palladium (Fm3̄m) by GGA-PBEsol => bulk modulus 206 GPa; vs measured: bulk modulus 190 GPa (298 K)